Simulation summary

- SbTeI (Pnma), carriers: electrons: HSE06 with spin-orbit coupling where it matters, over all directions average electron effective mass 0.44 m_0
- LaV3N5 (Cmcm): a learned potential, on a structure that the potential relaxed and DFT didn't mean atomic volume of the structure optimised with a machine-learned potential and not with DFT 10.35 Å^3/atom, energy of formation ΔEf from a machine-learned interatomic potential at the geometry optimized with that potential rather than DFT -0.952 eV atom⁻¹, energy relative to competing phases from a machine-learning potential, on a geometry optimized with the potential but not with DFT 228 meV atom⁻¹